Formula & Symmetry & Case & Method & Remark & VBM depth below vacuum [eV] \\
\hline
Mg4Al6O12S & I-43m & (110) surface & DFT (r2SCAN) & - & 5.71 \\
olivine-type Cd$_{2}$GeO$_{4}$ & Pnma, orthorhombic & (1 0 0) slab & DFT (r2SCAN) & - & 6.15 \\
LiPbI3 & P-3 & (0001) surface & DFT (r2SCAN) & - & 6.69 \\
Ba2Si & Pnma & (001) surface & DFT (r2SCAN) & - & 1.98 \\
Sr$_{2}$TeS & R$\bar{3}$m, rhombohedral & (10$\bar{1}$4) slab & r²SCAN+rVV10 & - & 4.40 \\
BaCr$_{2}$O$_{4}$ & P2$_{1}$/m, monoclinic & (0 0 1) slab & r²SCAN+rVV10 & - & 0.97 \\
GaAlSe$_{3}$ & Cc, monoclinic & (0 1 0) slab & DFT (r2SCAN) & - & 6.39 \\
PbZrO$_{4}$ & Cmmm, orthorhombic & (1 0 0) slab & r²SCAN+rVV10 & - & 7.58 \\
Zn2Sn3O8 & C2/m & (100) surface & DFT (r2SCAN) & - & 7.41 \\
Ba$_{3}$Y(BO$_{3}$)$_{3}$ & R$\bar{3}$, rhombohedral & (3$\bar{2}$$\bar{1}$2) slab & DFT (r2SCAN) & - & 5.03 \\
InSiS$_{3}$ & R$\bar{3}$, rhombohedral & (0001) slab & DFT (r2SCAN) & - & 6.49 \\
CaCdO2 & Pnma & (102) surface & DFT (r2SCAN) & - & 4.17 \\
β-CaP$_{2}$O$_{6}$ & - & (0 0 1) slab & DFT (r2SCAN) & - & 8.54 \\
MgInBr$_{3}$ & Pnma, orthorhombic & (0 0 1) slab & r²SCAN+rVV10 & - & 5.76 \\
antiperovskite Ca3SnO & Pm-3m & (110) surface & r²SCAN+rVV10 & - & 1.93 \\
Ba$_{9}$Y$_{2}$Si$_{6}$O$_{24}$ & R$\bar{3}$, rhombohedral & (10$\bar{1}$1) slab & DFT (r2SCAN) & - & 4.43 \\
YSc$_{2}$N$_{3}$ & P$\bar{3}$m1, trigonal & (10$\bar{1}$2) slab & r²SCAN+rVV10 & - & 3.51 \\
Mg$_{2}$VN$_{3}$ & Cmc2$_{1}$, orthorhombic & (1 0 0) slab & DFT (r2SCAN) & - & 4.37 \\
orthorhombic La$_{2}$Ti$_{2}$O$_{7}$ & Cmc2$_{1}$, orthorhombic & (0 1 0) slab & DFT (r2SCAN) & - & 6.75 \\
GdB$_{3}$O$_{6}$ & C2/c, monoclinic & (1 0 $\bar{1}$) slab & DFT (r2SCAN) & - & 6.74 \\
Sr2TaN3 & C2/c & (010) surface & DFT (r2SCAN) & - & 2.45 \\
Sr3Sc2O6 & I4/mmm & (101) surface & DFT (r2SCAN) & - & 4.65 \\
lapieite (CuNiSbS$_{3}$) & - & (0 0 1) slab, no spin & DFT (r2SCAN) & - & 5.16 \\
orthorhombic NaTaO3 & Pnma & (101) surface & DFT (r2SCAN) & - & 5.58 \\
TmN & Fm$\bar{3}$m, cubic & (1 0 0) slab & DFT (r2SCAN) & 4f levels left out & 3.41 \\
orthorhombic perovskite SrHfO$_{3}$ & Pnma, orthorhombic & (0 0 1) slab & DFT (r2SCAN) & - & 6.01 \\
BiCuP$_{2}$Te$_{6}$ & R$\bar{3}$, rhombohedral & (0001) slab & r²SCAN+rVV10 & - & 5.53 \\
chalcopyrite CuGaS$_{2}$ & - & (1 1 0) slab & DFT (r2SCAN) & - & 5.49 \\
Li$_{2}$SnSiS$_{4}$ & I$\bar{4}$2m, tetragonal & (1 0 1) slab & r²SCAN+rVV10 & - & 5.39 \\
zinc-blende MgSe & F-43m & (110) surface & DFT (r2SCAN) & - & 6.45 \\
Ge$_{3}$As$_{2}$P & C2/m, monoclinic & (2 0 $\bar{1}$) slab & DFT (r2SCAN) & - & 5.30 \\
LiYb2Cl5 & C2/c & (11-1) surface & r²SCAN+rVV10 & - & 2.94 \\